LDA predicts that tetragonal Ge₃C in P-4m2 has a lowest optical phonon at the zone centre (negative if imaginary) of 96.55 cm⁻¹.
PBEsol predicts that cubic Al₄Sb₃P in P-43m (-2% biaxial strain in the (001) plane) has a lowest optical phonon at the zone centre (negative if imaginary) of 61.53 cm⁻¹.